CoCuNiSi3 [R3m, No. 160]; PET-OMat-S (machine-learned potential); bulk modulus 150 GPa
ordered TaPtSi0.25Ge0.75 [Pm, No. 6]; PET-OMAD-S (machine-learned potential); bulk modulus 192 GPa
BCNi2 [Amm2, No. 38], 1 + 1 superlattice; r2SCAN; bulk modulus 256 GPa
WMoAsPBr2 [P3m1], 1 + 1 superlattice; SevenNet-0+D3(BJ) (machine-learned potential) (remark: doubtful: it relaxed to a cell whose proportions differ from the given one's by over 8%); bulk modulus 51 GPa